Computed values

Zr2Ta3Ir in P63/mmc, (10-10) surface, ending in Zr2Ta over 2 Ta by DFT-r2SCAN -> tensile surface stress averaged over directions 2.2 N/m
Sc2SbSe in Pnma, (100) surface, ending in Sb (out of SbSe) over Sc, Sc, Se (out of SbSe), SbSe, Sc, Sc, Sc, Sc, SbSe and SbSe by DFT-r2SCAN -> tensile surface stress averaged over directions 0.6 N/m
Zr2Te in Pnma, (101) slab, terminated by Zr over Zr, Zr, 2 Te and Zr by DFT-r2SCAN -> tensile surface stress averaged over directions -0.7 N/m
ZrOsGe in P-62m, (10-10) slab, terminated by Zr over Ge by DFT-r2SCAN -> tensile surface stress averaged over directions 4.0 N/m
DyPt2Ge2 in P4/nmm, (100) slab, terminated by DyPt2Ge2 over DyPt2Ge2 by DFT-r2SCAN -> tensile surface stress averaged over directions 2.1 N/m
NiPt2O6 in P-31m, (10-11) surface, ending in O over O and Pt by DFT-r2SCAN -> tensile surface stress averaged over directions 2.2 N/m
trititanium pentaoxide (Ti3O5) in C2/m, (20-1) slab, terminated by O over Ti2O2 by r2SCAN+U -> tensile surface stress averaged over directions 2.1 N/m
Mg5Rh in C2/m, (20-1) slab, terminated by half a layer of Mg over Mg and Mg by DFT-r2SCAN -> tensile surface stress averaged over directions 1.1 N/m
LaIr3 in R-3m, (0001) slab, terminated by half a layer of Ir over La by DFT-r2SCAN -> tensile surface stress averaged over directions 3.7 N/m
vacancy-ordered double perovskite rubidium hexabromopalladate(IV) in Fm-3m, (111) slab, terminated by RbBr3 over Pd by r2SCAN+rVV10 -> tensile surface stress averaged over directions 0.1 N/m
CuAuSeS3 in P2_1/m, (001) slab, terminated by S over Cu by DFT-r2SCAN -> tensile surface stress averaged over directions -0.5 N/m
Hf6CoGa2 in P-62m, (10-10) slab, terminated by Hf over Ga by DFT-r2SCAN -> tensile surface stress averaged over directions 1.9 N/m
ZrRh in Cmcm, (010) slab, terminated by Zr over Rh by DFT-r2SCAN -> tensile surface stress averaged over directions 1.6 N/m
Pd3B in Pnma, (100) slab, terminated by Pd over B by DFT-r2SCAN -> tensile surface stress averaged over directions 1.8 N/m
Ir2ZnB2 in I4/mmm, (101) slab, terminated by half a layer of Zn over B by DFT-r2SCAN -> tensile surface stress averaged over directions 3.3 N/m
AlTi3N2 in P6_3/mmc, (10-10) slab, terminated by 0.5 Al (out of AlTi) over Ti (out of TiN), N (out of TiN), Al0.5Ti (out of AlTi) and TiN by DFT-r2SCAN -> tensile surface stress averaged over directions 1.7 N/m
Ti5Se4 in I4/m, (310) slab, terminated by Se over Ti, Se and Ti by DFT-r2SCAN -> tensile surface stress averaged over directions -0.4 N/m
CaNiGe2 in Cmcm, (110) slab, terminated by Ca over Ge by DFT-r2SCAN -> tensile surface stress averaged over directions 1.2 N/m
BaCr2As2 in I4/mmm, (101) slab, terminated by half a layer of Ba over Cr by DFT-r2SCAN -> tensile surface stress averaged over directions 0.1 N/m
Sn3GeO5 in P21, (001) surface, ending in half a plane of Sn over Sn by DFT-r2SCAN -> tensile surface stress averaged over directions 0.2 N/m
Y5Ge6 in Cmmm, (001) slab, terminated by half a layer of Y2Ge4 over Y3Ge2 by DFT-r2SCAN -> tensile surface stress averaged over directions 0.6 N/m
AgCu2PS4 in Pmn2_1, (120) slab, terminated by CuS over Ag, S and 2 S by DFT-r2SCAN -> tensile surface stress averaged over directions -0.1 N/m
Heusler Co2TaGa, (110) slab, terminated by Co2TaGa over Co2TaGa by DFT-r2SCAN -> tensile surface stress averaged over directions 3.9 N/m
YPt5Al2 in I4/mmm, (101) slab, terminated by half a layer of Pt over Pt and Al by DFT-r2SCAN -> tensile surface stress averaged over directions 1.8 N/m
BaY2S3 in P-3m1, (10-10) slab, terminated by half a layer of BaS over YS by DFT-r2SCAN -> tensile surface stress averaged over directions 0.8 N/m
cesium enneachlorodithallate(III) (Cs3Tl2Cl9) in R-3c, (10-11) slab, terminated by Cl (out of CsCl3) over CsCl2 (out of CsCl3) and Tl by r2SCAN+rVV10 -> tensile surface stress averaged over directions 0.1 N/m
La5Sn3 in I4/mcm, (211) slab, terminated by La over La by DFT-r2SCAN -> tensile surface stress averaged over directions 0.9 N/m
CuInTeS in I212121, (011) surface, ending in half a plane of S over Cu by r2SCAN+rVV10 -> tensile surface stress averaged over directions 0.0 N/m
iron pernitride (FeN2) in Pnnm, (101) slab, terminated by N over Fe by DFT-r2SCAN -> tensile surface stress averaged over directions -1.4 N/m
scandium digermanide (ScGe2) in Cmcm, (021) slab, terminated by Ge over Ge and Sc by DFT-r2SCAN -> tensile surface stress averaged over directions 1.5 N/m
LaPtSi2 in Cmcm, (110) slab, terminated by La over Si by DFT-r2SCAN -> tensile surface stress averaged over directions 1.7 N/m
YNiAl4Ge2 in R-3m, (10-14) slab, terminated by Al over Al and Ge by DFT-r2SCAN -> tensile surface stress averaged over directions 0.9 N/m